Computed values

## ordered Cd0.5Zn0.5SiP2 in I-4, #82
r²SCAN+rVV10 results
bulk elastic modulus: 90 GPa

## Ca2Tm5S8 in I4/mmm
r2SCAN results
minimum principal-axis plasma energy ħω_p,min: 4.16 eV
ratio of the two largest principal plasma energies (smaller/larger): 1
solar-weighted absorptance of a planar surface: 51 %
T_vis (daylight, 200 nm thick film): 15 %
plasmonic figure of merit −ε′/ε″ at 555 nm: 0.00
reflectance (555 nm): 4 %

## CuGaSi2As4 in I-4, #82
HSE06 results
HSE06 minimum same-k energy spacing from the lowest conduction band to the next near the conduction band minimum (up to 5 eV): 0.80 eV
limited electron m*_DOS (HSE06): 0.28 m_0

## BeZn3Al4Sb4Te4 in Pm, #6, wavelength: 248
HSE06 results
HSE06 refractive index at 248 nm: 3.05
optical birefringence at a wavelength of 248 nm based on the HSE06 electronic structure: 0.108